1. c-In2O3, defect pair of a vacancy on the In sublattice and a substitutional Ga impurity at the In site, charge 0, spin 1/2, on the In site with 6 O at a mean 2.19 Å and the In site with 6 O at a mean 2.19 Å, about C1 symmetry, nucleus: In with 6 O at 2.10 to 2.47 Å, 3.33 Å from the atom with the most spin: DD-PBE0 on HSE06 geometries quadrupole coupling eQVzz/h of ¹¹⁵In 284 MHz, net spin on the atom (in its Voronoi cell) -0.001 electrons
2. monoclinic indium gallium zinc oxide InGaZnO4 (No. 10), defect pair of a vacancy on the O sublattice and a substitutional Li impurity at the Zn site, Ga and Zn ordered in rows, charge 0, spin 1/2, on the O site with 3 In and 1 Zn at a mean 2.12 Å, about Cs symmetry, nucleus: In with 6 O at 2.14 to 2.21 Å, 5.79 Å from the atom with the most spin: PBEsol on HSE06 geometries (remark: this charge is never the stable one) quadrupole coupling eQVzz/h of ¹¹⁵In 146 MHz, net spin on the atom (in its Voronoi cell) 0.004 electrons